Computed values

Within PET-MAD-S 1.6 (machine-learned potential), CaGa₂Te₄ (space group P4̄2m) (remark: without LO-TO splitting) is found to have a highest optical phonon frequency at Γ of 235 1/cm.